Computed values

DFT (r2SCAN) run on La₅Ge₂C₂ (Pbam) finished: La RMS displacement per axis at 298 K = 0.099 Å, Ge RMS displacement per axis at 298 K = 0.101 Å, C RMS displacement per axis at 298 K = 0.111 Å
r2SCAN + spin-orbit coupling run on calcium iridium phosphide (CaIr₂P₂) (P3₂21) (remark: The undoped crystal's own electrons and holes change the coefficient by 10 μV/K or more up to 10¹⁸ per cm³ at 300 K, up to 10²⁰ at 600 K and up to 10²⁰ at 900 K, and the second set's often at heavier doping and lower temperature too. Those values, of which some even have their sign reversed, hang on the gap, and on giving electrons and holes the same relaxation time. r2SCAN usually makes a gap too narrow. HSE06 gives these bands a gap of 0.57 eV) finished: Seebeck coefficient S_a of the undoped material at 300 K = -186 μV K⁻¹, Seebeck coefficient S_a of the undoped material at 600 K = -158 μV K⁻¹, Seebeck coefficient S_a of the undoped material at 900 K = -140 μV K⁻¹, undoped c-axis Seebeck coefficient at 300 K = 189 μV K⁻¹, undoped c-axis Seebeck coefficient at 600 K = 83 μV K⁻¹, undoped c-axis Seebeck coefficient at 900 K = 36 μV K⁻¹
DFT (r2SCAN) run on CdAl₄P₄Se (R3m) finished: mean vibrational wavenumber of the Cd sublattice = 105 cm⁻¹, mean vibrational wavenumber of the Al sublattice = 307 cm⁻¹, mean vibrational wavenumber of the P sublattice = 297 cm⁻¹, mean vibrational wavenumber of the Se sublattice = 157 cm⁻¹
r2SCAN+U run on silver cobalt scandium fluoride (Ag₂CoScF₇) (Imma) (remark: has imaginary modes) finished: softest phonon mode frequency (negative if unstable) = -32 cm⁻¹, high-frequency edge of the phonon DOS = 591 cm⁻¹, maximum ω_LO(Γ) = 582 cm⁻¹